Simulation summary

r2SCAN+rVV10 predicts that tetragonal In2AsP (P-4m2, no. 115) has an energy of formation of -0.35 eV/atom.